Q: What does HSEsol give for HfPt<sub>2</sub>Ga (P6<sub>3</sub>/mmc) (keeping the TiPt<sub>2</sub>Ga lattice)?
A: The lowest optical phonon at the zone centre (negative if imaginary) is 72.10 cm⁻¹.

Q: What does DFT-r2SCAN give for AlInGa2As3Sb (Amm2)?
A: The lowest optical phonon at the zone centre (negative if imaginary) is 32.89 cm⁻¹.

Task: estimate the DFT-PBEsol result for CoB2O4 (C2/c) (remark: not the ground state).
Answer: lowest optical phonon at the zone centre (negative if imaginary) 210.4 cm⁻¹

Task: estimate the DFT-r2SCAN result for HfTa<sub>2</sub>WO<sub>10</sub> (P4mm) ([110]–[001] shear strain: +1.8%).
Answer: lowest optical phonon at the zone centre (negative if imaginary) -29.91 cm⁻¹

Q: What does PET-MAD-S 1.6+D3(BJ) (machine-learned potential) give for ordered InP<sub>0.6</sub>As<sub>0.4</sub> (Imm2)?
A: The lowest optical phonon at the zone centre (negative if imaginary) is 47.72 cm⁻¹, the mean lattice thermal conductivity at 300 K is 26.67 W/(m K) and the mean lattice thermal conductivity at 300 K with a single isotope of each element is 26.73 W/(m K).

Task: estimate the BEEF-vdW result for Sr<sub>2</sub>AsCl (R-3m).
Answer: lowest optical phonon at the zone centre (negative if imaginary) 74.11 cm⁻¹

Task: estimate the DFT-PBEsol result for Mg<sub>2</sub>SnGeN<sub>4</sub> (Pmn2<sub>1</sub>) (ε_[100] = -1%, uniaxial).
Answer: lowest optical phonon at the zone centre (negative if imaginary) 99.78 cm⁻¹, mean electronic relative permittivity 5.634 and long-wavelength refractive index (mean over directions) 2.374

Task: estimate the DFT-PBEsol result for Na<sub>2</sub>SCl<sub>4</sub>IBr (I4).
Answer: lowest optical phonon at the zone centre (negative if imaginary) 26.70 cm⁻¹, mean electronic relative permittivity 5.088, long-wavelength refractive index (mean over directions) 2.256 and birefringence (extraordinary less ordinary index) 0.842

Task: estimate the DFT-r2SCAN result for NbNi<sub>5</sub> (Cmmm).
Answer: lowest optical phonon at the zone centre (negative if imaginary) 160.9 cm⁻¹

Q: What does DFT-r2SCAN give for Na4BaAs2 (R-3m)?
A: The lowest optical phonon at the zone centre (negative if imaginary) is 62.40 cm⁻¹.

Q: What does HSE12 give for YSc2InN (P4/mmm) (+1.5% uniaxial strain along [110])?
A: The lowest optical phonon at the zone centre (negative if imaginary) is 114.5 cm⁻¹.

Q: What does optPBE-vdW give for ThNF (thorium nitride fluoride) (R-3m) (biaxially strained by +2.25% in the (0001) plane)?
A: The lowest optical phonon at the zone centre (negative if imaginary) is 93.22 cm⁻¹.

Task: estimate the DFT-r2SCAN result for SrHfF<sub>6</sub> (Fm-3m).
Answer: lowest optical phonon at the zone centre (negative if imaginary) 20.75 cm⁻¹, mean electronic relative permittivity 1.819, long-wavelength refractive index (mean over directions) 1.349 and birefringence (extraordinary less ordinary index) 0.000

Task: estimate the DFT-PBEsol result for CrB (Cmcm).
Answer: lowest optical phonon at the zone centre (negative if imaginary) 286.1 cm⁻¹

Task: estimate the r²SCAN+D4 result for MgTe (magnesium telluride) (R3m).
Answer: lowest optical phonon at the zone centre (negative if imaginary) 31.99 cm⁻¹, mean electronic relative permittivity 4.962, long-wavelength refractive index (mean over directions) 2.228 and birefringence (extraordinary less ordinary index) 0.011

Task: estimate the DFT-r2SCAN result for RbCuTe (P-6m2).
Answer: lowest optical phonon at the zone centre (negative if imaginary) 73.30 cm⁻¹, mean lattice thermal conductivity at 300 K 2.691 W/(m K), lattice thermal conductivity across the c axis at 300 K 3.307 W/(m K), lattice thermal conductivity along the c axis at 300 K 1.459 W/(m K) and mean lattice thermal conductivity at 300 K with a single isotope of each element 2.727 W/(m K)

Q: What does DFT-r2SCAN give for ZnPb<sub>3</sub>S<sub>4</sub> (C2/m) (remark: doubtful: it relaxed to a cell whose proportions differ from the given one's by over 8%)?
A: The lowest optical phonon at the zone centre (negative if imaginary) is -60.28 cm⁻¹, the mean electronic relative permittivity is 9.657 and the long-wavelength refractive index (mean over directions) is 3.107.

Task: estimate the PET-OMAD-S (machine-learned potential) result for V<sub>3</sub>Cr<sub>2</sub>W<sub>7</sub> (Immm) (+3.6% (100) biaxial strain, out-of-plane dimension fixed).
Answer: lowest optical phonon at the zone centre (negative if imaginary) 103.4 cm⁻¹

Task: estimate the DFT-HSE06 result for SrCaAg<sub>4</sub>S<sub>4</sub> (C2/m) (keeping the BaCaAg<sub>4</sub>S<sub>4</sub> lattice).
Answer: lowest optical phonon at the zone centre (negative if imaginary) 39.05 cm⁻¹

Q: What does DFT-PBEsol give for CdZn<sub>3</sub>S<sub>3</sub>Te (Cm) (ε_[100] = -1.5%, uniaxial)?
A: The lowest optical phonon at the zone centre (negative if imaginary) is 24.35 cm⁻¹.

Task: estimate the DFT-PBEsol result for CsCl-type RhIn (Pm-3m) (+1.6% biaxial strain in the (110) plane, other dimensions held).
Answer: lowest optical phonon at the zone centre (negative if imaginary) 155.9 cm⁻¹

Q: What does DFT-HSE06 give for ordered Ba<sub>0.5</sub>Sr<sub>1.5</sub>Zn (P4mm) (uniaxial [001] strain of +2%, laterally clamped)?
A: The lowest optical phonon at the zone centre (negative if imaginary) is 28.33 cm⁻¹.

Task: estimate the EAM (force field) result for A15 Ta3Au (Pm-3n) (+0.5% biaxial strain in the (001) plane).
Answer: lowest optical phonon at the zone centre (negative if imaginary) 64.46 cm⁻¹

Q: What does r²SCAN+D3(BJ)-ATM give for BaGeAs<sub>2</sub>O<sub>8</sub> (C2/m)?
A: The lowest optical phonon at the zone centre (negative if imaginary) is 69.80 cm⁻¹, the mean electronic relative permittivity is 3.128 and the long-wavelength refractive index (mean over directions) is 1.769.